DFT results

Compound & Symmetry & Theory & Formation energy [eV per atom] \\
\hline
Zr2PdSi2 & C2/m & r2SCAN & -1.0 \\
Na$_2$NbPN$_4$ & I$\bar{4}$, #82 & r2SCAN & -0.9 \\
Ba$_2$Sr & I4/mmm, #139 & r2SCAN & 0.0 \\
LaZr$_2$Ag & P4mm, #99 & r2SCAN & 0.0 \\
Na2CuAlF7 & Imma & r2SCAN+U & -3.0 \\
tetragonal K2RbOI & No. 123 & r2SCAN+rVV10 & -1.4 \\
Fe$_2$Ti$_3$W(PO$_4$)$_6$ & P1, #1 & r2SCAN+U & -2.6 \\
PbPuF$_6$ & R$\bar{3}$m, #166 & r2SCAN+U & -3.3 \\
LiIn(CN$_2$)$_2$ & Pbcn, #60 & r2SCAN & -0.3 \\
ZrGaSn & Cmcm & r2SCAN & -0.5 \\
Sr$_2$CaPt$_4$Ga$_3$ & P$\bar{4}$m2, #115 & r2SCAN & -0.9 \\
Eu$_2$(C$_2$O$_4$)(HPO$_3$)$_2$·4H$_2$O & P$\bar{1}$, #2 & r2SCAN & -1.7 \\
SrSmCuSe3 & Cmcm & r2SCAN+rVV10 & -1.8 \\
Mn$_7$SnN$_2$ & P4/mmm, #123 & r2SCAN & -0.3 \\
Cs$_4$FeO$_3$ & P$\bar{1}$, #2 & r2SCAN+U+rVV10 & -1.4 \\
Co$_5$ZnAl$_4$ & P4/mmm, #123 & r2SCAN & -0.4 \\